Q: What does r2SCAN+rVV10 give for a (001) slab of LiZn$_8$GaSe$_2$S$_8$ (P2/m)?
A: The E$_{vac}$ − E$_{VBM}$ (semilocal DFT) is 6.38 eV and the electron affinity (semilocal DFT) is 4.40 eV.

Task: estimate the r2SCAN result for Ba$_2$GeSiN$_4$ (Cmc2$_1$).
Answer: atomic volume 15.9 Å^3/atom

Q: What does r2SCAN give for ErNiGe3 (Cmmm)?
A: The theoretical density is 8.41 g/cm³, the decomposition energy (negative if stable) is -9 meV per atom and the density of states at the Fermi energy is 0.25 per eV per atom.

Task: estimate the r2SCAN+rVV10 result for CuIn$_2$AsSe$_2$ (I$\bar{4}$m2).
Answer: atomic volume 25.5 Å^3/atom